Simulation summary

r²SCAN gives barium cerate (Imma) a 2p orbital population per O atom (occupied states) of 4.9 and a centre of gravity of the occupied O 2p states with respect to the top of the valence band of -1.39 eV.